K2Te2O5 (potassium pyrotellurite) (No. 14) was studied in r2SCAN, where its mean phonon frequency (K) equals 129 cm-1, its mean phonon frequency (Te) equals 172 cm-1 and its mean phonon frequency (O) equals 386 cm-1.
Within r2SCAN+rVV10 and r2SCAN, CaAl2Si2-type Mg2BaAs2 is found to have a mean longitudinal polar phonon of 26 meV.